Relaxed structures from a DFT study of C on P's site at the P core of the 90° Shockley partial in InP (F-43m)

They can include metastable forms and reference structures, such as a clean host or a free molecule. Learned potentials proposed many of the starting structures, and made any amorphous part.

The defect in the dipole's cell (CIn288P287, charge -1), relaxed in r2SCAN:
576
Lattice="20.4103 -20.5032 0.021 22.9027 20.5032 -0.0398 0 0 16.707" pbc="T T T"
P 11.405 -10.666 0.017
P 21.137 -7.26 0.002
P 28.304 -7.263 0.002
In 8.943 -6.368 0.015
In 23.546 -6.394 -0.001
In 30.706 -6.433 0.023
P 30.782 -3.866 0.01
P 37.695 -3.939 -0.003
P 8.849 -3.812 0.014
P 23.695 -3.832 -0.006
In 3.96 -2.983 0.005
In 18.93 -2.981 -0.004
P 19.366 -0.449 -0.009
In 1.105 0.421 0.001
In 8.184 0.404 0.034
P 36.876 2.931 -0.007
P 22.072 2.997 -0.013
In 17.381 3.904 -0.007
In 24.487 3.88 -0.017
P 17.447 6.446 0.002
P 24.594 6.431 -0.01
P 31.878 6.364 0.037
In 19.843 7.282 -0.014
In 27.015 7.271 -0.002
In 34.3 7.254 -0.007
P 12.664 9.791 -0.018
P 19.851 9.832 -0.002
P 27.045 9.83 -0.009
In 15.066 10.62 0.022
In 29.461 10.684 0.004
P 22.186 13.243 -0.021
P 29.435 13.247 -0.017
In 17.404 14.013 -0.01
In 24.59 14.095 -0.03
P 3.53 -0.443 0.066
In 31.861 3.785 0.111
P 15.014 13.17 0.085
In 14.548 0.595 0.195
In 33.187 -3.091 0.289
P 33.933 -0.619 0.904
In 12.057 0.595 1.462
P 36.006 -0.635 1.744
P 12.752 -3.718 1.928
In 12.667 -6.296 2.029
P 30.049 -0.495 2.006
In 40.845 0.436 2.039
In 25.387 0.457 1.991
P 11.427 3.039 2.012
In 6.756 3.895 2.031
In 13.79 3.942 2.046
In 9.069 7.281 2.029
In 23.225 17.501 2.049
P 22.839 20.051 2.046
P 17.621 -17.515 2.089
In 20.032 -16.653 2.094
P 19.91 -14.097 2.092
P 27.085 -14.059 2.066
In 15.025 -13.266 2.098
In 22.318 -13.242 2.09
P 15.028 -10.686 2.093
P 22.285 -10.683 2.087
P 29.459 -10.679 2.076
In 31.875 -9.903 2.087
In 10.206 -9.762 2.116
In 17.457 -9.823 2.094
In 24.686 -9.819 2.088
P 31.85 -7.363 2.092
P 17.515 -7.256 2.099
P 24.721 -7.263 2.086
P 10.227 -7.176 2.102
In 19.942 -6.402 2.092
In 27.12 -6.415 2.085
P 27.224 -3.854 2.075
P 5.219 -3.817 2.106
P 20.099 -3.841 2.096
In 36.52 -3.15 2.102
In 22.523 -2.96 2.079
In 29.623 -3.036 2.094
In 7.642 -2.916 2.141
In 15.279 -2.926 2.058
P 15.909 -0.44 2.117
P 22.948 -0.421 2.058
In 4.781 0.428 2.131
In 18.282 0.43 2.107
P 4.391 2.977 2.07
P 18.51 2.985 2.082
P 25.705 3.002 2.062
In 35.541 3.72 2.08
In 28.16 3.831 2.072
In 20.903 3.862 2.083
P 35.503 6.318 2.069
P 21.006 6.416 2.085
P 28.24 6.396 2.082
P 13.846 6.476 2.081
In 30.671 7.243 2.132
In 16.255 7.262 2.093
In 23.406 7.292 2.084
P 16.257 9.808 2.115
P 23.426 9.849 2.082
P 30.699 9.824 2.096
In 18.653 10.656 2.093
In 25.839 10.695 2.082
P 18.591 13.209 2.094
P 25.808 13.258 2.072
In 20.981 14.071 2.076
In 28.223 14.123 2.077
P 20.839 16.631 2.058
In 34.235 -6.548 2.222
P 7.236 -0.376 2.252
P 33.029 2.887 2.251
P 34.17 -4.007 2.409
In 32.352 0.417 2.65
P 12.32 -0.419 3.854
In 28.829 0.434 4.04
In 37.088 0.42 3.994
In 11.641 -2.884 4.088
P 39.565 -0.452 4.058
P 26.441 -0.425 4.136
P 14.926 2.974 4.12
P 36.847 2.966 4.149
P 7.877 3.106 4.142
In 39.286 3.836 4.129
In 10.269 3.938 4.111
P 10.261 6.482 4.119
P 24.435 16.642 4.143
In 19.646 17.505 4.142
P 21.226 -17.522 4.181
In 23.627 -16.663 4.183
P 16.273 -14.106 4.179
P 23.506 -14.107 4.179
In 25.902 -13.252 4.172
In 18.695 -13.248 4.179
P 11.409 -10.678 4.2
P 18.674 -10.687 4.177
P 25.857 -10.698 4.173
In 28.255 -9.871 4.167
In 13.824 -9.767 4.174
In 21.089 -9.83 4.176
P 21.139 -7.27 4.175
P 28.25 -7.328 4.173
P 13.857 -7.182 4.152
In 30.665 -6.595 4.186
In 16.308 -6.363 4.183
In 23.544 -6.398 4.172
In 9.022 -6.238 4.195
P 30.642 -4.07 4.165
P 37.706 -3.912 4.206
P 16.431 -3.8 4.19
P 23.686 -3.841 4.167
P 9.063 -3.631 4.199
In 3.934 -2.995 4.186
In 18.899 -2.961 4.178
In 26.09 -2.973 4.164
P 3.535 -0.449 4.174
P 19.365 -0.431 4.235
In 1.131 0.427 4.151
In 14.717 0.402 4.194
In 21.794 0.446 4.178
P 22.088 2.995 4.167
P 29.352 2.952 4.186
In 17.316 3.834 4.164
In 24.503 3.871 4.158
P 17.414 6.391 4.181
P 24.612 6.43 4.167
P 31.874 6.356 4.246
In 19.813 7.25 4.181
In 34.303 7.238 4.165
In 12.66 7.288 4.169
In 27.03 7.286 4.168
P 12.658 9.828 4.177
P 19.838 9.805 4.183
P 27.071 9.853 4.169
In 15.075 10.608 4.221
In 22.238 10.667 4.212
In 29.49 10.731 4.179
P 22.177 13.227 4.17
P 29.503 13.314 4.161
In 17.407 14.032 4.195
In 24.579 14.083 4.166
In 31.844 3.777 4.334
P 15.034 13.149 4.266
In 8.359 0.586 4.382
In 32.929 -3.128 4.487
P 32.254 -0.637 5.127
In 10.845 0.588 5.652
P 30.175 -0.63 5.949
P 36.121 -0.507 6.137
In 40.817 0.427 6.147
In 29.585 -3.124 6.239
P 11.435 3.037 6.175
In 13.827 3.858 6.224
In 28.12 3.866 6.248
P 13.842 6.416 6.239
In 9.068 7.275 6.22
In 28.201 14.096 6.244
P 20.838 16.62 6.235
In 23.218 17.511 6.23
P 22.845 20.065 6.193
P 17.597 -17.521 6.261
In 20.017 -16.664 6.267
P 19.9 -14.105 6.27
P 27.083 -14.067 6.274
In 22.31 -13.252 6.268
In 15.068 -13.223 6.268
P 15.049 -10.655 6.257
P 22.277 -10.691 6.267
P 29.454 -10.68 6.259
In 31.861 -9.881 6.287
In 10.193 -9.768 6.288
In 17.476 -9.813 6.264
In 24.677 -9.828 6.259
P 17.529 -7.253 6.257
P 24.707 -7.273 6.263
P 31.848 -7.339 6.299
P 10.224 -7.181 6.281
In 19.953 -6.399 6.262
In 27.11 -6.447 6.264
In 12.664 -6.3 6.264
P 27.19 -3.892 6.261
P 5.197 -3.85 6.264
P 20.107 -3.844 6.256
P 12.739 -3.716 6.27
In 36.51 -3.057 6.278
In 22.529 -2.966 6.259
In 7.606 -2.926 6.265
In 15.246 -2.91 6.301
P 6.99 -0.435 6.314
P 22.955 -0.428 6.266
In 4.62 0.419 6.298
In 18.124 0.438 6.308
In 25.356 0.488 6.254
P 4.381 2.98 6.258
P 18.489 2.981 6.256
P 25.676 3.033 6.272
In 35.635 3.843 6.279
In 6.756 3.884 6.258
In 20.894 3.859 6.252
P 21.007 6.413 6.268
P 28.226 6.422 6.267
P 35.553 6.404 6.255
In 16.241 7.248 6.275
In 23.418 7.288 6.267
In 30.652 7.273 6.31
P 16.276 9.797 6.307
P 23.416 9.84 6.328
P 30.673 9.845 6.289
In 18.688 10.638 6.301
In 25.83 10.663 6.269
P 18.602 13.191 6.273
P 25.794 13.232 6.254
In 20.997 14.046 6.285
In 34.242 -6.535 6.369
P 15.662 -0.375 6.417
P 33.216 2.94 6.432
P 34.19 -3.989 6.485
In 33.843 0.464 6.822
P 10.573 -0.437 8.029
In 29.127 0.443 8.193
In 37.36 0.399 8.17
In 25.895 -13.203 8.346
P 25.874 -10.652 8.349
In 28.28 -9.82 8.345
P 13.891 -7.229 8.328
P 16.485 -3.839 8.345
P 23.696 -3.833 8.349
In 26.102 -2.95 8.343
In 11.264 -2.906 8.261
P 39.744 -0.462 8.279
P 19.368 -0.445 8.346
P 26.641 -0.422 8.262
In 21.769 0.461 8.332
P 36.875 2.933 8.346
P 7.933 2.978 8.324
P 22.074 3.006 8.346
P 29.388 2.982 8.313
P 15.009 3.108 8.336
In 10.294 3.891 8.275
In 39.29 3.851 8.324
P 10.256 6.44 8.301
In 12.66 7.247 8.326
In 26.994 7.285 8.349
In 34.299 7.253 8.348
P 12.656 9.79 8.338
P 29.426 13.242 8.342
P 24.449 16.651 8.316
In 19.643 17.481 8.322
P 21.215 -17.525 8.357
In 23.613 -16.661 8.361
P 16.278 -14.092 8.361
P 23.51 -14.1 8.357
In 18.699 -13.238 8.361
P 11.408 -10.667 8.377
P 18.673 -10.676 8.358
In 13.834 -9.799 8.352
In 21.089 -9.822 8.355
P 21.137 -7.26 8.356
P 28.304 -7.264 8.354
In 8.934 -6.373 8.372
In 16.331 -6.393 8.35
In 23.547 -6.394 8.353
In 30.705 -6.434 8.376
P 30.782 -3.866 8.362
P 37.694 -3.937 8.353
P 8.845 -3.816 8.369
In 3.955 -2.99 8.363
In 18.93 -2.978 8.351
P 3.528 -0.447 8.419
In 1.104 0.42 8.355
In 8.181 0.399 8.39
In 17.386 3.907 8.352
In 24.476 3.928 8.362
P 17.452 6.447 8.359
P 31.878 6.363 8.394
P 24.569 6.48 8.397
In 19.844 7.298 8.371
P 19.918 9.842 8.384
P 26.987 9.838 8.399
In 15.055 10.621 8.385
In 29.409 10.678 8.382
P 15.011 13.171 8.442
P 22.198 13.171 8.366
In 17.403 14.014 8.358
In 24.572 14.087 8.353
In 31.862 3.785 8.466
In 33.186 -3.09 8.642
In 14.55 0.596 8.55
In 22.393 10.579 8.617
P 33.932 -0.618 9.256
In 12.058 0.593 9.815
P 36.005 -0.632 10.097
P 12.753 -3.718 10.281
In 25.386 0.466 10.345
P 17.621 -17.51 10.442
In 20.033 -16.652 10.448
P 19.911 -14.096 10.446
P 27.083 -14.061 10.419
In 22.318 -13.242 10.444
P 15.032 -10.686 10.447
P 22.286 -10.684 10.441
P 29.452 -10.68 10.43
In 31.866 -9.903 10.441
In 17.46 -9.823 10.448
In 24.686 -9.82 10.441
P 31.847 -7.363 10.446
P 24.721 -7.264 10.439
In 19.943 -6.4 10.446
In 27.121 -6.418 10.438
In 12.665 -6.297 10.383
P 27.226 -3.859 10.429
P 20.1 -3.84 10.45
In 22.524 -2.958 10.433
In 29.624 -3.038 10.447
In 15.281 -2.921 10.412
P 30.051 -0.496 10.359
P 22.949 -0.419 10.411
In 40.845 0.442 10.392
P 4.39 2.975 10.424
P 11.428 3.038 10.365
P 18.532 3.004 10.436
P 25.705 3.01 10.416
In 35.542 3.72 10.433
In 28.158 3.843 10.426
In 6.754 3.893 10.384
In 13.791 3.942 10.399
In 20.924 3.914 10.436
P 35.505 6.318 10.422
P 28.229 6.404 10.435
P 13.844 6.475 10.434
P 21.072 6.467 10.44
In 9.067 7.28 10.382
In 16.252 7.263 10.446
In 23.41 7.618 10.437
C 23.434 9.84 10.436
P 30.689 9.821 10.449
In 18.66 10.64 10.447
In 25.527 10.585 10.436
P 18.599 13.203 10.448
P 25.776 13.186 10.425
In 20.997 14.069 10.429
In 28.178 14.083 10.431
P 20.837 16.63 10.411
In 23.222 17.502 10.403
P 22.837 20.053 10.399
In 15.026 -13.266 10.451
In 10.196 -9.764 10.469
P 17.516 -7.256 10.452
P 10.225 -7.177 10.456
P 5.206 -3.845 10.46
In 36.517 -3.147 10.456
In 7.627 -2.932 10.494
P 15.916 -0.435 10.471
In 4.777 0.425 10.484
In 18.288 0.446 10.46
In 30.658 7.241 10.485
P 16.256 9.808 10.469
In 34.231 -6.546 10.576
P 7.229 -0.388 10.606
P 33.031 2.886 10.604
P 34.167 -4.005 10.763
In 32.353 0.417 11.004
P 12.322 -0.421 12.207
In 37.086 0.423 12.347
In 22.381 10.566 12.253
In 11.638 -2.886 12.439
P 39.563 -0.446 12.41
In 28.83 0.436 12.39
P 21.226 -17.522 12.535
In 23.626 -16.663 12.536
P 16.274 -14.106 12.533
P 23.506 -14.107 12.532
In 25.902 -13.252 12.525
In 18.695 -13.248 12.532
P 11.412 -10.679 12.547
P 18.675 -10.687 12.531
P 25.855 -10.698 12.528
In 28.254 -9.872 12.523
In 13.825 -9.767 12.525
In 21.09 -9.83 12.53
P 21.14 -7.27 12.528
P 28.249 -7.329 12.528
P 13.858 -7.182 12.504
In 30.664 -6.595 12.541
In 16.308 -6.362 12.536
In 23.545 -6.398 12.525
In 9.012 -6.244 12.545
P 30.641 -4.07 12.52
P 16.432 -3.799 12.543
P 23.687 -3.842 12.519
In 3.93 -3.001 12.535
In 18.9 -2.957 12.53
In 26.092 -2.976 12.515
P 3.534 -0.453 12.528
P 26.445 -0.429 12.481
In 1.131 0.427 12.505
In 14.719 0.403 12.546
In 21.795 0.456 12.527
P 14.93 2.974 12.472
P 22.09 3.004 12.515
P 29.354 2.953 12.536
P 36.847 2.967 12.503
P 7.876 3.101 12.494
In 17.32 3.838 12.512
In 39.286 3.836 12.484
In 10.267 3.937 12.463
In 24.492 3.921 12.486
P 17.419 6.393 12.531
P 10.258 6.48 12.472
P 24.585 6.481 12.467
In 34.302 7.237 12.517
In 12.658 7.287 12.522
In 19.815 7.267 12.503
In 27.009 7.3 12.523
P 12.649 9.827 12.528
P 19.907 9.815 12.504
P 27.013 9.861 12.467
In 29.438 10.725 12.508
P 22.189 13.158 12.49
P 29.493 13.308 12.508
In 17.406 14.032 12.534
In 24.561 14.077 12.491
P 24.432 16.639 12.494
In 19.643 17.513 12.487
P 37.704 -3.911 12.557
P 9.059 -3.636 12.55
P 19.366 -0.426 12.587
P 31.874 6.354 12.596
In 15.064 10.609 12.565
P 15.032 13.15 12.617
In 8.357 0.58 12.732
In 31.845 3.776 12.686
In 32.929 -3.127 12.842
P 32.254 -0.637 13.482
In 10.845 0.588 14.002
P 30.175 -0.63 14.302
P 36.121 -0.507 14.491
In 40.817 0.427 14.501
P 11.434 3.037 14.527
P 23.417 9.841 14.538
P 22.845 20.065 14.547
P 17.597 -17.521 14.616
In 20.017 -16.664 14.62
P 19.9 -14.105 14.624
P 27.083 -14.067 14.627
In 22.31 -13.252 14.622
In 15.068 -13.223 14.622
P 15.048 -10.655 14.609
P 22.277 -10.692 14.621
P 29.453 -10.68 14.615
In 31.861 -9.881 14.642
In 10.193 -9.768 14.628
In 17.476 -9.813 14.617
In 24.677 -9.828 14.613
P 17.529 -7.253 14.609
P 24.707 -7.273 14.617
P 10.223 -7.181 14.629
In 19.953 -6.399 14.614
In 27.11 -6.447 14.619
In 12.663 -6.3 14.616
P 27.19 -3.892 14.615
P 5.197 -3.85 14.615
P 20.107 -3.844 14.607
P 12.739 -3.716 14.621
In 29.585 -3.124 14.593
In 36.51 -3.057 14.628
In 22.529 -2.966 14.609
In 7.606 -2.926 14.617
P 22.955 -0.428 14.612
In 4.621 0.42 14.649
In 25.356 0.488 14.591
P 4.381 2.98 14.611
P 18.489 2.981 14.607
P 25.677 3.033 14.589
In 35.635 3.843 14.633
In 6.756 3.884 14.609
In 13.826 3.858 14.574
In 20.894 3.859 14.599
In 28.121 3.866 14.595
P 13.842 6.415 14.591
P 21.007 6.413 14.601
P 28.226 6.422 14.611
P 35.553 6.404 14.607
In 16.241 7.248 14.619
In 9.068 7.275 14.574
In 23.417 7.288 14.589
P 16.276 9.797 14.64
P 30.673 9.845 14.607
In 18.688 10.638 14.583
In 25.831 10.663 14.591
P 18.602 13.191 14.613
P 25.794 13.233 14.587
In 20.997 14.046 14.567
In 28.201 14.096 14.591
P 20.838 16.621 14.57
In 23.218 17.511 14.578
P 31.847 -7.339 14.653
In 34.242 -6.535 14.72
In 15.246 -2.91 14.653
P 6.99 -0.435 14.669
In 18.124 0.438 14.661
In 30.652 7.273 14.658
P 34.191 -3.99 14.839
P 15.662 -0.374 14.77
P 33.216 2.939 14.786
In 33.844 0.463 15.178
P 10.574 -0.435 16.381
In 29.126 0.442 16.545
In 37.362 0.396 16.523
In 11.267 -2.904 16.612
P 39.746 -0.469 16.631
P 26.637 -0.418 16.607
In 10.296 3.893 16.627
P 21.216 -17.525 16.71
In 23.614 -16.661 16.715
P 16.277 -14.093 16.715
P 23.51 -14.099 16.71
In 18.698 -13.239 16.714
In 25.895 -13.202 16.7
P 18.672 -10.676 16.712
P 25.875 -10.651 16.703
In 13.832 -9.799 16.703
In 21.088 -9.822 16.709
In 28.282 -9.819 16.701
P 13.89 -7.229 16.68
In 16.331 -6.394 16.703
P 16.484 -3.841 16.698
In 26.1 -2.947 16.694
In 21.769 0.451 16.681
P 7.934 2.982 16.676
P 29.386 2.982 16.662
P 15.005 3.107 16.688
In 39.289 3.85 16.679
P 10.259 6.442 16.654
In 12.663 7.247 16.678
In 22.252 10.684 16.657
P 24.453 16.655 16.667
In 19.647 17.472 16.667
